Simulation summary

r2SCAN run on stannite Cu2ZnGeSe4, Fe on the Cu site (Fe_Cu), 1 out of 8 (remark: doubtful: the moment doesn't fit the electron count, so bands are partly filled on this k-mesh) finished: calculated electronic gap between occupied and empty levels = 0.000 eV
DD-r2SCANH run on t-LaVO4, Ru on the vanadium site (Ru_V), 1 out of 6 finished: calculated electronic gap between occupied and empty levels = 2.850 eV, total spin moment ms of the cell = 1 Bohr magnetons, maximum site-projected spin moment = 0.691 Bohr magnetons
BEEF-vdW run on buckhornite (Pb2BiAuS3Te2) finished: calculated electronic gap between occupied and empty levels = 0.000 eV
PBEsol run on Ge4S2SeTe in R3m, neutral Se-on-Te antisite, 32-atom cell (remark: doubtful: it relaxed to a cell whose proportions differ from the given one's by over 8%) finished: calculated electronic gap between occupied and empty levels = 0.198 eV
GAM run on Ag2GeS2Te in No. 44, Cd on the Ag site (Cd_Ag), 25% Cd doping finished: calculated electronic gap between occupied and empty levels = 0.000 eV
PBEsol run on GaAl3As2Sb2 in P3m1, Cd substituting for Ga, 1 in 4 finished: calculated electronic gap between occupied and empty levels = 0.000 eV
GAM run on Sb4Te3 in R-3m, Bi substituting for Sb (6-fold site), 1 in 28 finished: calculated electronic gap between occupied and empty levels = 0.000 eV
r2SCAN+D3(BJ) run on In2Ga3AlSb6 in P-4m2, Tl substituting for In, 25% Tl finished: calculated electronic gap between occupied and empty levels = 0.156 eV
HSE06+D3(BJ) run on MgPt3O8 in No. 166, neutral interstitial Cu (Cu_i), 48-atom supercell finished: calculated electronic gap between occupied and empty levels = 0.000 eV, total spin moment ms of the cell = 1 Bohr magnetons, maximum site-projected spin moment = 0.598 Bohr magnetons
LDA run on InGa3PAs3 in R3m, neutral P-on-Ga antisite (site 2 of 3), 32-atom cell finished: calculated electronic gap between occupied and empty levels = 0.000 eV
HSE06 run on SnB2O3F2 in No. 157, Li on the Sn site (Li_Sn), 1 out of 8 finished: calculated electronic gap between occupied and empty levels = 0.000 eV
HSE06 run on Si7Ge3Sn4 in P1, neutral Si vacancy (site 7 of 7), 28-atom cell finished: calculated electronic gap between occupied and empty levels = 0.000 eV